DFT results

[DFT-PBEsol] Li3Al2GaO6 (space group C2/m, no. 12), (010) facet, slab thickness = 4.3 Å: surface energy = 2.25 J/m²
[DFT-PBE] rock-salt HfC (space group Fm-3m), (001) surface, 7.0 Å film: surface energy = 1.77 J/m² [measured: HfC (phase not stated): mean surface energy = 2.13 J/m² (1723 K, multiphase equilibrium)]
[DFT-PBEsol] TaSiC2 (space group P3m1), (11-20) surface, 4.8 Å film: surface energy = 2.14 J/m²
[DFT-r2SCAN] ordered Ga0.5Al0.5P (space group P3m1, no. 156), (11-20) facet, slab thickness = 5.8 Å: surface energy = 0.94 J/m²